First-principles data

Within hybrid DFT (HSE06), a Si dangling bond (backed by three N) with added Cl near the interface of SiO2 on Si3N4 (model 2) (2.3 Å into the a-Si3N4 from interface 1) (remark: one site in one model; shallow levels aren't counted; a lower structure may be missing) is found to have a stable charge across the gap of amorphous Si3N4 of 0.00 e.